crystal & symmetry & system & method & substitution energy [eV] \\
\hline
F2 Mn2 O1 Se2 Sr2 & I4/mmm, No. 139 & Bi$_{\mathrm{Se}}$, 1 in every 8 substituted & DFT (PBEsol) & 2.5 \\